First-principles data

Calculations on an O atom (neighbours Ga at 1.84 Å (which has 4 O), Ga at 1.90 Å (5 O), In at 2.11 Å (5 O); 2.9 Å from the defect) at an O vacancy (charge +2; the missing O was bonded to 2 Ga and 1 Zn; nearest metals Ga at 1.9 Å, Zn at 2.6 Å, Ga at 2.6 Å, Ga at 3.3 Å and Zn at 3.4 Å) in amorphous 1:3:2 indium-gallium-zinc oxide with DFT (r2SCAN) (remark: such values missed their lab check; a learned potential made the glass) yield a ¹⁷O quadrupolar coupling constant C_Q of 7.03 MHz and a η (EFG) of 0.14. With DFT (r2SCAN), we obtain for an O atom (neighbours Zn at 1.96 Å (which has 5 O), In at 2.11 Å (6 O), In at 2.13 Å (3 O); 3.06 Å from the defect) at an O vacancy with one H 3.6 Å away (charge -1; as H on metal; the missing O was bonded to 3 In and 1 Zn; the metals nearest to the vacant site are In at 1.7 Å, In at 2.0 Å, In at 2.3 Å, In at 3.5 Å and In at 3.9 Å) in amorphous 10:1:1 indium-gallium-zinc oxide (remark: such values missed their lab check; a learned potential made the glass; it may ionize in a larger cell; metals trap two of the electrons, and in HSE06 such forms are almost never as stable as charge +1) a ¹⁷O quadrupolar coupling constant C_Q of 4.60 MHz and a η (EFG) of 0.84.